1. amorphous Al₂O₃ bearing 7.2 fluorine atoms per square nanometer, surface Al atom (bonded to F and 3 O; 1.6 Å below the adsorbate-free surface's top heavy atom) beside intact adsorbed H2O2, coverage 0.90 per nm²: r2SCAN on r2SCAN+rVV10 geometries (remark: one small patch, and a learned potential made the glass; the surface is metastable, as it has a lower form; a bond of the surface opens) Bader charge of Al (ground state) 2.50 e, Bader charge of Al (with the core hole, counting its charge) 2.96 e
2. AlN, C_N-Y_Al associate, charge +3, atom: Al with 4 N at 1.81 to 2.28 Å and 1 C at 1.99 Å, 2.0 Å from the defect: r²SCAN Bader charge of Al (ground state) 2.39 e, change in the Bader charge of Al (from the perfect crystal) -0.01 e
3. hexagonal La₂O₃(0001) hydroxylated to 10.0 OH groups/nm², Al atom (in C4H10AlO; bonded to O and C, and to 2 O of the surface) of the adsorbed product of the step O-H* + AlMe2(OiPr) → O-AlMe(OiPr)* + CH4, coverage 0.83 per nm²: r2SCAN on r2SCAN+rVV10 geometries (remark: one of several forms of this termination; the surface is metastable, as it has a lower form; the product may have lower forms) Bader charge of Al (ground state) 2.41 e
4. monoclinic ZrO₂(010) slab contacted on both sides by TiN(001), added Al atom (bonded to 5 O at 1.82 to 2.10 Å and 1 N at 2.32 Å; 2.4 Å into the monoclinic ZrO2(010) from the electrode's outer plane) at Al on Zr's site (2.4 Å into the monoclinic ZrO2(010) from the electrode's outer plane) in a stack: r²SCAN (remark: one small model of the interface; the stack has a lower, rebuilt form; includes a wider rearrangement of the stack; the stack's own moments are left out) Bader charge of Al (ground state) 2.60 e, gain of electrons on the atom with a core hole (in the bands within about 1 eV of the Fermi level) 0.03
5. Ir(111), with a quarter layer of O in fcc hollows (2×2), Al atom (bonded to 3 N, and to O of the surface) of intact adsorbed Al(NMe2)3, coverage 0.98 per nm²: r2SCAN on r2SCAN+rVV10 geometries Bader charge of Al (ground state) 2.43 e, Bader charge of Al (with the core hole, counting its charge) 2.81 e, adsorbate's gain of Bader electrons with the core hole (which overstates the charge transfer) 0.72
6. NiSi₂ (Fm3̄m), Al_Ni center: r²SCAN Bader charge of Al 2.19 e, magnetic moment of Al 0 μB, relaxation volume 13.0 Å³, shortest Al-Si distance 2.47 Å
7. bare monoclinic HfO2(001), Al atom (bonded to 2 C and Cl, and to O of the surface) of intact adsorbed AlMe2Cl, coverage 0.95 per nm²: r2SCAN on r2SCAN+rVV10 geometries (remark: the surface is metastable, as it has a lower form; a bond of the surface opens) Bader charge of Al (ground state) 2.33 e, Bader charge of Al (with the core hole, counting its charge) 2.45 e, adsorbate's gain of Bader electrons with the core hole (which overstates the charge transfer) 0.21
8. 4H-CSi, Al_Si-Hᵢ associate, 4H polytype, charge 0, on the Si site with 4 C at 1.88 to 1.89 Å, atom: Al with 1 H at 1.71 Å and 3 C at 1.90 to 1.94 Å, part of the defect: r²SCAN Bader charge of Al (ground state) 2.29 e